## an O vacancy holding two H in amorphous In-Ga oxide (In:Ga = 1:2)
DD-PBE0 results
remark: a learned potential made the glass; not checked against measurements
site-to-site standard deviation of the H incorporation energy into the vacancy from H₂ gas, per H, q = 0 (empty) and q = 0 (filled), EF at the CBM: 0.15 eV
site-to-site standard deviation of the H incorporation energy into the vacancy from H₂ gas, per H, q = +2 (empty) and q = 0 (filled), EF at the CBM: 0.50 eV